Computed values

scandium rhodium zinc germanide (Sc₂Rh₄ZnGe) in No. 166; MS-B86bl (remark: doubtful: it includes the strain energy of another functional's geometry); formation energy: -0.89 eV/atom
barium scandium iridium oxide (BaScIrO₆) in No. 149; revTPSS (remark: doubtful: it includes the strain energy of another functional's geometry); formation energy: -1.85 eV/atom
PbSi₇C₃Ge₅ in No. 160; OFR2; density of states within about 0.4 eV of the Fermi level: 0.106 states/eV per atom
Fe-Co compound Fe₃Co in No. 71, (010)-plane biaxial strain: +3%; PBEsol+DMFT; largest lasting moment of a d shell in the paramagnet: 2.265 μB; largest instantaneous moment of a d shell: 2.605 μB
Sr2CaMgCu4Sb4 in C2/m; PET-OMat-S (machine-learned potential) (remark: without LO-TO splitting); highest zone-center phonon frequency: 210 cm-1
BaHSeI in No. 186, lattice parameters set to BaHSI values; r2SCAN; mean distance to the nearest neighbour: 2.353 Å; mean distance from the Se site to its first shell of neighbours: 1.460 Å
magnesium scandium oxide (MgSc₃O) in No. 63; vdW-DF3-opt2 (remark: doubtful: it includes the strain energy of another functional's geometry); energy relative to the Pm-3m structure: 60.44 meV/atom
Li2HgSiS3Se in Cm; PBEsol; calculated band gap: 1.58 eV